Simulation summary

PBE run on lithium palladium hydride Li2PdH4 [I4/mmm, tetragonal], (101) face, thickness t = 14.7 Å finished: film thickness measured between the outermost atomic centers = 12.91 Å, shortest nearest-neighbor distance = 1.643 Å
PBEsol run on HfZrSe4 [I-4m2], (100) surface, 7.9 Å film (remark: doubtful: the cell's symmetry or starting geometry may have kept it from a lower structure) finished: film thickness measured between the outermost atomic centers = 6.392 Å
PBEsol run on ZrO2 [Pca21], (100) surface, 10.5 Å film finished: film thickness measured between the outermost atomic centers = 9.764 Å
r²SCAN run on tetragonal H2Mg(001) surface, thickness t = 9.0 Å finished: film thickness measured between the outermost atomic centers = 7.700 Å, shortest nearest-neighbor distance = 1.825 Å
r²SCAN run on monoclinic HNaO(010) surface, thickness t = 10.1 Å finished: film thickness measured between the outermost atomic centers = 9.390 Å, shortest nearest-neighbor distance = 0.961 Å
PBE run on bcc Fe(111) surface, thickness t = 4.9 Å finished: film thickness measured between the outermost atomic centers = 3.868 Å, shortest nearest-neighbor distance = 2.384 Å
PBE run on rock-salt KCl [Fm-3m], (110) surface, 6.8 Å film finished: film thickness measured between the outermost atomic centers = 4.412 Å, shortest nearest-neighbor distance = 3.103 Å
PBE run on fluorite-type H2Ti(110) surface, thickness t = 7.8 Å finished: film thickness measured between the outermost atomic centers = 6.393 Å, shortest nearest-neighbor distance = 1.795 Å
r²SCAN run on cotunnite-type CaH2 [Pnma], (010) surface, 3.5 Å film finished: film thickness measured between the outermost atomic centers = 2.345 Å, shortest nearest-neighbor distance = 2.225 Å
PBEsol run on tantalum tungsten nitride TaWN2 [P3m1, trigonal], (11-20) face, thickness t = 9.1 Å finished: film thickness measured between the outermost atomic centers = 8.055 Å
r²SCAN run on cadmium hydride CdH2 [Fm-3m, cubic], (111) face, thickness t = 14.6 Å (remark: doubtful: the cells may differ in a second way, such as a distortion that only some of them made, so their differences needn't come from the stated change) finished: film thickness measured between the outermost atomic centers = 13.52 Å, shortest nearest-neighbor distance = 1.765 Å
PBEsol run on Ba2F3H(11-20) surface [R3m, rhombohedral], thickness t = 4.4 Å finished: film thickness measured between the outermost atomic centers = 2.246 Å, shortest nearest-neighbor distance = 2.503 Å